TaMoSe₄, ultrathin sheet, uniaxial strain ε_yy = -2%, y in-plane and ⊥ shortest lattice vector / r2SCAN / workfunction 5.57 eV
Ti3Nb3Al2C4 (P-3m1) / PBE+SOC / calculated electronic band gap 0.00 eV
SrMn9P5 (P63/mmc) / PBE / volume per atom 13.4 A^3/atom
LiSbSe₂ (R-3m) / PBE / E_form -0.64 eV/atom
TaPtSe₄ (P2/m) / rev-vdW-DF2 (remark: doubtful: it includes the strain energy of another functional's geometry) / E_form -0.46 eV/atom
Li₂SbVO₆ (R-3) / PBEsol / hole eff. mass (directional harmonic avg.) 1.838 m0 / G_VRH 99.27 GPa / Young's modulus (Voigt–Reuss–Hill average) 245.8 GPa / elastic tensor component C11 282.6 GPa / elastic tensor component C12 59.26 GPa
Cd₂SSe (P4/nmm) / r2SCAN+rVV10 (remark: doubtful: the gap is so narrow that the bands may be crossed or inverted) / calculated minimum direct energy gap 1.022 eV
2H β-GaSe / PBE+D3(BJ) / hole eff. mass (directional harmonic avg.) 0.217 m0 [lab value: hole mass = 0.8 m_e (hexagonal, in the basal plane)]
Ga₂NAs (Cm), ε_biax = +1% in the (001) plane, all other strains zero / r2SCAN / D(E) averaged from about 0.4 eV below to about 0.4 eV above E_F 0.054 states/eV per atom / E_strain 2.437 meV atom⁻¹ / ⟨σ_∥⟩ (tension positive) 2.371 GPa
NbWTe₄ (P-6m2) / optB88-vdW / E_form -0.26 eV/atom
Ga₆SbBi₅ (Cm), uniaxial ε_[010] = -4.5%, ε_⊥ = 0 / PBEsol / calculated electronic band gap 0.00 eV
Sr₃MgPtO₆ (R-3c), -0.8% [1-100] uniaxial strain / PBE / E_strain 0.486 meV atom⁻¹ / applied uniaxial stress (σ > 0 for tension) -1.213 GPa